| Crystal | System | Method | Remark | Result |
|---|---|---|---|---|
| fcc Cu Σ19(331)[1-10] STGB containing a solute N atom | one impurity atom per 1.11 nm² | DFT-PBEsol | only its sign in r2SCAN was checked against measurements | Rice-Wang change in the work of separation per solute atom (negative if embrittling) (solute at its most stable site on either fracture surface) -0.38 eV |
| P at the Σ3 (112)[1-10] symmetric tilt grain boundary of bcc W | one impurity atom per 0.74 nm² | RPBE | only its sign in r2SCAN was checked against measurements | Rice-Wang change in the work of separation per solute atom (negative if embrittling) (solute at its most stable site on either fracture surface) -2.99 eV |
| Ga at the Σ5 symmetric tilt grain boundary with [001] tilt axis and (210) GB plane in bcc Mo | one impurity atom per 0.89 nm² | DFT-r2SCAN | only its sign was checked against measurements | Rice-Wang change in the work of separation per solute atom (negative if embrittling) (solute at its most stable site on either fracture surface) -1.16 eV; change in the work of separation per area (solute at its most stable site on either fracture surface) -0.21 J/m² |
| Ta at the coincidence interface of Rh(111) with Ta-terminated WC-type TaN(0001) | one solute atom per 1.00 nm², matched at 16:13 surface cells, rotated by 13.9°, TaN strained by 1.5% and 1.5% | RPBE | the same calculation in r2SCAN missed its lab check; an idealized interface, with no sites tried inside the TaN; the conductor would break within itself first | Rice-Wang change in the work of separation per solute atom (negative if embrittling) (solute on the Rh fracture surface) -0.43 eV |
| Hf at the Mo(110)/TiN(111) coincidence interface with Ti-terminated TiN | solute coverage 1 atom per 0.98 nm², 14:13 coincidence cell, 0.8° rotation, TiN strained 0.2% and -2.7% | DFT-r2SCAN | this method missed its lab check; an idealized interface, with no sites tried inside the TiN | Rice-Wang change in the work of separation per solute atom (negative if embrittling) (solute on the TiN fracture surface) 1.39 eV; change in the work of separation per area (solute on the TiN fracture surface) 0.23 J/m² |